First-principles data

mBJ gives InAl3As3Bi (Amm2) a CBM effective mass of 0.11 m₀.
DFT-r2SCAN predicts that orthorhombic CdHgMgS3 (#20) has a CBM effective mass of 0.18 m₀.
DFT-r2SCAN gives NaLi2Y3S6 (C2/m) (remark: doubtful) a CBM effective mass of 0.51 m₀.
r²SCAN+D3(BJ) predicts that triclinic C54H58Sn2 (#2) has a CBM effective mass of 1.29 m₀.
HSE12 gives CdI2-type HfS2 (+2% uniaxial strain along [0001]) a CBM effective mass of 0.58 m₀.
DFT-PBEsol gives trigonal ordered CdS0.5Se0.5 (#156) a CBM effective mass of 0.08 m₀.
r²SCAN+rVV10 gives triclinic C28H24N2O4S4 (#2) (remark: doubtful) a CBM effective mass of 2.14 m₀.
MGGAC predicts that Hf2SnSSe5 (P3m1) (-2% biaxial strain in the (0001) plane) has a CBM effective mass of 0.46 m₀.
DFT-PBEsol gives orthorhombic Ag3PSe4 (#31) (-3% biaxial strain in the (001) plane) a CBM effective mass of 0.15 m₀.
DFT (LDA) predicts that monoclinic BrOSc (#12) (on the lattice of ScOI) has a CBM effective mass of 1.56 m₀.
rVV10 predicts that rhombohedral MgS (#160) has a CBM effective mass of 0.25 m₀.
DFT (LDA) gives Ag3SO4F (P-43m) (-2.4% biaxial strain in the (001) plane) a CBM effective mass of 0.40 m₀.
DFT-HSE06 gives cubic HgPb3S4 (#215) a CBM effective mass of 0.26 m₀.
DFT-PBEsol predicts that NaBaTiBiO6 (F-43m) (+1% biaxial strain in the (001) plane, other dimensions held) (remark: doubtful) has a CBM effective mass of 0.35 m₀.
mBJ gives Ba4Al6O12Te (I-43m) (on the lattice of Sr4Al6O12Te) a CBM effective mass of 0.47 m₀.
r²SCAN+D3(BJ) gives trigonal LaSnTe3 (#162) a CBM effective mass of 0.58 m₀.
DFT (LDA) predicts that orthorhombic ordered MgSe0.125Te0.875 (#25) (+1.5% uniaxial strain along [010]) has a CBM effective mass of 0.16 m₀.
DFT (LDA) gives trigonal HfSe6Zr2 (#163) a CBM effective mass of 0.45 m₀.
r²SCAN+D3(BJ) predicts that C2H7N3O2 (P-1) has a CBM effective mass of 3.22 m₀.
DFT-PBEsol gives rhombohedral Cd3S5Se2Zn4 (#160) a CBM effective mass of 0.11 m₀.
HSE06+D3(BJ) predicts that orthorhombic CH2ClI (#33) (-1% biaxial strain in the (001) plane) has a CBM effective mass of 1.24 m₀.
GLLB-SC gives tetragonal ordered AlP0.5Sb0.5 (#122) (-1.6% uniaxial strain along [100]) a CBM effective mass of 0.34 m₀.
DFT-r2SCAN predicts that monoclinic ordered KFeAl0.5Ga0.5H6 (#5) (+3% biaxial strain in the (001) plane, other dimensions held) has a CBM effective mass of 1.35 m₀.
DFT-HSE06 gives CuAgAsO3 (Pc) a CBM effective mass of 1.87 m₀.
DFT-HSE06 predicts that monoclinic Mg2SSe4TeZn4 (#8) has a CBM effective mass of 0.17 m₀.
MVS predicts that hexagonal Ba3BiNa3Sb2 (#189) has a CBM effective mass of 0.35 m₀.
DFT-PBEsol gives Li4In2Al2Se3S5 (P1) a CBM effective mass of 0.31 m₀.
OFR2 predicts that tetragonal F2I2Rb2Zn (#139) has a CBM effective mass of 0.42 m₀.
DFT-PBEsol gives tetragonal AgCdCuSe4Si (#82) (remark: doubtful: the gap is so narrow that the bands may be inverted) a CBM effective mass of 0.05 m₀.
DFT-PBEsol predicts that monoclinic BaGe3Te4 (#6) (+1.5% biaxial strain in the (100) plane, other dimensions held) (remark: doubtful: it relaxed to a cell whose proportions differ from the given one's by over 8%) has a CBM effective mass of 0.41 m₀.
DFT-PBEsol predicts that monoclinic O9Pb3SnTiZr (#8) (-1.5% biaxial strain in the (010) plane, other dimensions held) has a CBM effective mass of 0.34 m₀.
DFT-PBEsol predicts that Li2SnF6 (R3) has a CBM effective mass of 0.85 m₀.